[PBEsol] GeSi2C2Sn in P3m1: average DOS within approximately ±0.2 eV of the Fermi level = 0.134 states/eV per atom
[PBEsol] Ba2Ni5Ge4 in C2/m, (100) surface, 5.4 Å film (remark: doubtful): average DOS within approximately ±0.2 eV of the Fermi level = 0.771 states/eV per atom
[PBEsol] MnP-type iridium monosilicide, (001) face, 12.6 Å thick: average DOS within approximately ±0.2 eV of the Fermi level = 0.481 states/eV per atom
[revPBE] trigonal Rh3Si2 in No. 164, (0001) face, 20.2 Å thick: average DOS within approximately ±0.2 eV of the Fermi level = 0.408 states/eV per atom
[r2SCAN] tetragonal iridium oxide (IrO2) in No. 136, (110) face, 9.6 Å thick: average DOS within approximately ±0.2 eV of the Fermi level = 0.597 states/eV per atom
[LDA] trigonal zirconium ditelluride (ZrTe2) in No. 164: average DOS within approximately ±0.2 eV of the Fermi level = 0.338 states/eV per atom, Fermi velocity averaged over the Fermi surface = 5.634 10⁵ m/s
[r2SCAN] cubic tantalum (Ta) in No. 229: average DOS within approximately ±0.2 eV of the Fermi level = 1.268 states/eV per atom, Fermi velocity averaged over the Fermi surface = 6.104 10⁵ m/s
[LDA] AlB2-type hafnium diboride in No. 191: average DOS within approximately ±0.2 eV of the Fermi level = 0.096 states/eV per atom